[r²SCAN+rVV10] TaGaSeCl4 (No. 5), -2% uniaxial strain along [100] (remark: without LO-TO splitting): highest zone-center phonon = 363 cm-1
[PBEsol+D3(BJ)] rubidium tetrachlorozincate (No. 139) (remark: without LO-TO splitting): highest zone-center phonon = 249 cm-1
[GGA-PBEsol] Cu4Zn3Al (No. 139) (remark: without LO-TO splitting): highest zone-center phonon = 292 cm-1
[r²SCAN] NbTi2SiC4 (P3m1) (remark: without LO-TO splitting): highest zone-center phonon = 762 cm-1